Calculated properties

monoclinic ordered Al0.625In0.125Ga0.25Te0.5Se0.5 (space group #6) by HSE06+D3 => energy relative to the composition-weighted average of In3GaTe2Se2 and Al3GaTe2Se2 in their R3m forms -0.080 meV atom⁻¹
monoclinic ordered Al0.5In0.25Ga0.25Te0.5Se0.5 (space group #6) by r2SCAN+D4 (remark: doubtful: it includes the strain energy of another functional's geometry) => energy relative to the composition-weighted average of In3GaTe2Se2 and Al3GaTe2Se2 in their R3m forms -11.03 meV atom⁻¹